[DFT-LDA] Ca2HfZrN4 [P2/m]: volume = 12.6 Å³/atom
[HSE06 hybrid DFT] rhombohedral intermetallic Sr2Sc [R-3m]: bulk modulus = 17 GPa
[DFT (PBEsol)] trigonal intermetallic SrMgCu2Ga2 [P-3m1]: phonon-limited resistivity at 300 K = 12.6 μΩ cm
[PET-MAD-S 1.6 (machine-learned potential)] Cs2Cd2BrCl5 [Cm]: volume = 30.0 Å³/atom
[r2SCAN meta-GGA] K2PbSb2 [Ibam]: energy of formation = -0.37 eV/atom
[PET-OMAD-S (machine-learned potential)] monoclinic copper cadmium gallium sulfide (CuCdGaS3) [Cm]: energy of formation = -0.60 eV/atom
[optB88-vdW] orthorhombic calcium copper oxide (Ca2CuO3) [Immm], under biaxial strain of +1% in the (100) plane: density of states within about 0.2 eV of the Fermi level = 0.122 states/eV per atom
[r2SCAN meta-GGA] orthorhombic lithium rhodium fluoride (LiRhF4) [Cmmm], uniaxially strained by +2.4% along [010], zero transverse strain: lowest optical phonon at the zone centre (negative if imaginary) = 61.41 cm⁻¹
[DFT (PBEsol)] triclinic AlGa3S2Te4 [P1]: bulk modulus = 26 GPa
[PET-MAD-S 1.6 (machine-learned potential)] orthorhombic In3AlP2N2 [Pmm2]: volume = 18.6 Å³/atom
[rMS-RPBEl] tetragonal CeTeCl [P4/nmm]: energy of formation = -1.72 eV/atom
[r2SCAN+rVV10] Ni3Cu2 [R-3m], at 8 GPa: volume = 10.3 Å³/atom
[r2SCAN meta-GGA] orthorhombic TiSi3C4 [Amm2], under biaxial strain of -1% in the (001) plane: longest distance from C to its first shell of neighbours = 2.008 Å, strain normal to the (001) plane = 0.838 %
[HSE06 hybrid DFT] orthorhombic intermetallic Pt2IrZn [Cmmm]: calculated band gap = 0.00 eV
[DFT-LDA] tetragonal In2GeS [I-42d] (remark: doubtful: it includes the strain energy of another functional's geometry): energy of formation = -0.24 eV/atom
[B1WC] orthorhombic lead mercury telluride (Pb7HgTe8) [Pmmm]: calculated band gap = 0.67 eV
[DFT (PBEsol)] orthorhombic Li3Cl2At [Imm2], under biaxial strain of +1.2% in the (001) plane (remark: without LO-TO splitting): top optical phonon = 374 cm-1
[SevenNet-l3i5 (machine-learned potential)] rhombohedral calcium nickel oxide (CaNi4O8) [R-3m], under biaxial strain of +1.5% in the (0001) plane: volume = 12.5 Å³/atom
[optB86b-vdW] tetragonal scandium zirconium oxide (ScZrO) [P4/nmm]: calculated band gap = 0.00 eV
[rVV10] monoclinic SbTe2 [C2/m]: volume = 35.4 Å³/atom
[LAK] tetragonal intermetallic Y3NbRu4 [P4/mmm]: energy of formation = -0.41 eV/atom
[PET-OMat-S+D3(BJ) (machine-learned potential)] trigonal AlPSnS [P3m1]: energy of formation = -0.41 eV/atom
[HSE06 hybrid DFT] rhombohedral intermetallic Ti2V3Cu [R-3m]: density of states within about 0.2 eV of the Fermi level = 0.825 states/eV per atom
[r2SCAN meta-GGA] cubic intermetallic PdAgZn2 [Fm-3m]: density of states within about 0.2 eV of the Fermi level = 0.295 states/eV per atom, mean Fermi velocity = 12.07 10⁵ m/s, Drude plasma energy (mean over directions) = 8.989 eV, resistivity times mean free path, ρλ (mean over directions) = 7.653 10⁻¹⁶ Ω m²